[rev-vdW-DF2] CO2 adsorbed on Ir(100): shortest O-Ir distance (adsorbate O, surface Ir) = 2.13 angstrom, shortest C-Ir distance (adsorbate C, surface Ir) = 2.04 angstrom, length of the longest O-C bond within the adsorbed species = 1.37 angstrom